compound  symmetry  method  separation between the self-trapped electron level and the bottom of the conduction band [eV]  self-trapping energy of the electron polaron [eV]
Zn₂Ti₃O₈  P6₃mc  DFT-r2SCAN  1.11  0.41
KNbO₂  Cm  DFT-r2SCAN  0.74  0.32
KLaNb₄O₁₂  Pmn2₁  DFT-r2SCAN  0.69  0.08
anticotunnite lithia  -  DFT-r2SCAN  3.01  0.82
LaV3O9  P21/m  DFT-r2SCAN  1.30  0.49
Li₇TaO₆  R3  DFT-r2SCAN  2.08  0.88
magnesium metavanadate (MgV₂O₆)  C2/m  DFT-r2SCAN  1.44  0.58
scheelite-type barium tungstate  I4₁/a  DFT-r2SCAN  2.50  1.01